Simulation summary

- RbSr2TaO5 (space group Immm), (100) surface, 8.0 Å film: MS-PBEl electron affinity 0.84 eV
- SrNiH6 (space group R-3m), (11-20) surface, 11.6 Å film: DFT-HSE06 electron affinity 3.31 eV
- SC16 GaAs(001) slab (space group Pa-3, no. 205), 3.5 Å thick film: DFT-r2SCAN electron affinity 3.79 eV; vs measured: GaAs (F-43m): electron affinity = 4.07 eV (p-type)
- CsHg2GaSe4(001) slab (space group I222, no. 23), 9.1 Å thick film: SG4 electron affinity 3.59 eV
- 2H-CuAlO2(10-10) slab, 12.3 Å thick film: N12-SX electron affinity 2.29 eV
- tetragonal scheelite LuNbO4(001) slab, 8.1 Å thick film: DFT-HSE06 electron affinity 3.10 eV
- BeZnS2 (space group I-42d), (110) surface, 5.4 Å film: DFT (LDA) electron affinity 3.86 eV
- Mg2ZnO3(010) slab (space group Ama2, no. 40), 4.0 Å thick film: DFT-r2SCAN electron affinity 3.10 eV
- LiInSi2O6 clinopyroxene(001) slab, 5.1 Å thick film: DFT-PBEsol electron affinity 4.73 eV
- MnPt3O8, 2D sheet: r2SCAN+rVV10 electron affinity 5.83 eV
- YAgS2(001) slab (space group P-421m, no. 113), 12.2 Å thick film: DFT-PBEsol electron affinity 3.67 eV
- KMoPO5Cl (space group P4/nmm), (100) surface, 6.4 Å film: DFT-PBEsol electron affinity 3.93 eV